Formula & Space group & Case & Theory & Remark & Result \\
\hline
Cd7S2Se6Sn & P1 & neutral Se-on-S antisite defect (Se(S)) (next to 6 Cd), 32-site supercell & HSE06 & - & computed HOMO-LUMO gap 0.000 eV \\
GePd2 & P31m & Bi dopant on a Pd site (Bi(Pd)) (11-fold site), 1/18 substitution & optB88-vdW & doubtful: it includes the strain energy of another functional's geometry & substitution energy 2.01 eV \\
Rh2Pt & I4/mmm & (101) surface, 10.5 Å film & HSE06 & doubtful: it includes the strain energy of another functional's geometry & γ_surf 2.26 J/m² \\
NbAu2 & P6/mmm & (11-20) surface, 4.6 Å film & r²SCAN+SOC & - & work function Φ 5.00 eV \\
RhCo2 & P4/nmm & (100) surface, 5.2 Å film & AM05 & doubtful: it includes the strain energy of another functional's geometry & γ_surf 2.95 J/m² \\
HfSi4Ti3 & Pmc21 & neutral Si-site vacancy (V(Si)) (next to 2 Hf, 2 Si and 5 Ti), 32-site supercell & PBEsol & - & DOS within ~0.4 eV of EF 0.528 states/eV per atom \\
NbNi2(10-10) slab & P63/mmc & film thickness 4.1 Å & r²SCAN & - & γ_surf 2.45 J/m² \\
Al2CoNb4Ru3 & C2 & - & r²SCAN & doubtful: the cell and its end members may not have kept one structure & ΔH_mix relative to Nb2Co2Al (Immm) and Nb2Ru2Al (Immm) 6.514 meV/atom \\
Hg5SeTe5Zn & P1 & neutral Zn self-interstitial (Zn(i)), 36-atom cell, μi = μi(pure element) & PET-OMat-S (machine-learned potential) & - & defect formation enthalpy ΔHf 0.71 eV \\
Ag3Al2Zn4 & C2/m & - & HSE06 & - & DOS within ~0.4 eV of EF 0.260 states/eV per atom \\
Bi2O2S3Sr2 & C2/m & - & MACE-MPA-0 (machine-learned potential) & - & volume 23.6 Å3/atom \\
At4Ta & C2/m & - & rVV10 & - & computed HOMO-LUMO gap 0.160 eV \\
Au5Ag2 & C2/c & (100) surface, 12.8 Å film & HSE06 & - & computed band gap Eg 0.00 eV \\
HfMnSi2Zr & C2/m & - & HSE06 & - & formation energy per atom -0.48 eV atom⁻¹ \\
As2Cs3K3 & R-3m & - & SCAN & doubtful: it includes the strain energy of another functional's geometry & formation energy per atom -0.24 eV atom⁻¹ \\
Pd2Sc2Sn & P4/mbm & - & HSEsol+SOC & - & computed band gap Eg 0.00 eV \\
CoNiW2(010) slab & C2/m & film thickness 8.3 Å & PBEsol & - & mean nearest-neighbour distance 2.483 Å; extent of the slab's atomic coordinates along the surface normal 6.688 Å; shortest nearest-neighbor distance 2.428 Å \\
Mg8Rh2Au & C2/m & (001) surface, 6.2 Å film & HSE06 & - & work function Φ 3.38 eV \\
BP2Ti6(10-10) slab & P-62m & film thickness 5.6 Å & r²SCAN & - & DOS within ~0.2 eV of EF 1.225 states/eV per atom \\
Ga5N4P & R3m & neutral Ga interstitial, 30-atom cell & r²SCAN+D4+SOC & - & DOS within ~0.4 eV of EF 0.100 states/eV per atom \\
Ge4SSe3 & Pm & I substituting for S (site 1 of 2), 1 in 4 & r²SCAN+rVV10 & - & cell parameter a 9.106 Å; unit cell dimension b 3.770 Å; unit-cell parameter c 11.88 Å; mean distance between the dopant and its 3 nearest neighbours 2.994 Å; ΔV_atom/V_atom 1.844 % \\
Nb4O5 & P42/nmc & Sb dopant on a Nb site (Sb(Nb)), 1/16 substitution & vdW-DF-cx & doubtful: it includes the strain energy of another functional's geometry & substitution energy 3.92 eV \\
Bi3Se4 & R-3m & 2D form, layer count 2 & LDA & - & cleaving energy 0.29 J/m² \\
Pt3U(0001) slab & P63/mmc & film thickness 7.4 Å & PBEsol & - & magnetic moment 0.41 μB/atom \\
Al3Ge2O14SbSr3 & P321 & Na dopant on a Sr site (Na(Sr)), 1/6 substitution & RS-DDH & - & total spin magnetic moment of the cell 1 μB; maximum local spin moment 0.234 μB \\
HfSe4Zr & Pc & - & PET-OMAD-S (machine-learned potential) & - & ΔH_mix relative to ZrSe2 (Pca21) and HfSe2 (Pca21) 0.342 meV/atom \\
GeN3Ti4 & P63/mmc & - & HSE06 & - & DOS within ~0.4 eV of EF 0.363 states/eV per atom; G_VRH 144.7 GPa; Young's modulus (Voigt–Reuss–Hill average) 360.0 GPa; elastic constant C11 417.9 GPa; elastic constant C12 150.2 GPa; elastic constant C13 143.3 GPa \\
AlIn4P3Sb2(100) slab & I-4m2 & film thickness 4.3 Å & BEEF-vdW & - & computed band gap Eg 0.93 eV \\
Nb2Mo2S3Se5 & P3m1 & As substituting for Se (site 2 of 5), 1 in 15 & r²SCAN+rVV10 & - & cell parameter a 3.344 Å; unit-cell parameter c 25.29 Å; mean distance between the dopant and its 3 nearest neighbours 2.553 Å; ΔV_atom/V_atom -0.275 % \\
GeO4Si & Cmmm & Sb dopant on a Si site (Sb(Si)), 1/4 substitution & PBEsol+D3(BJ) & doubtful: it includes the strain energy of another functional's geometry & substitution energy 6.58 eV \\
Ir4Ga3Al & P4/mmm & neutral Ir-on-Ga antisite (site 1 of 2), 32-atom cell & HSE06 & - & DOS within ~0.4 eV of EF 0.209 states/eV per atom \\
MgIn9Ga2 & P4/mmm & - & r²SCAN+D3(BJ) & - & DOS within ~0.4 eV of EF 0.381 states/eV per atom \\